Calculated properties

formula  space group  system  method  300 K lattice-scattering resistivity in the basal plane [uOhm cm]  phonon-induced electrical resistivity in the c direction at 300 K [uOhm cm]  electron-phonon coupling constant λ  electron mean free path λ (300 K) [nm]
WTiSi2  P4mm  on the lattice of WMoSi2  GGA-PBEsol  12.57  40.92  0.375  6.802